Simulation summary

Formula & Symmetry & Functional & Remark & Mean electron mass [electron masses] \\
\hline
Ag2PbSiTe4 & I-42m & TM & doubtful & 0.79 \\
Na2YAgI2Br4 & P1 & PBEsol & - & 0.94 \\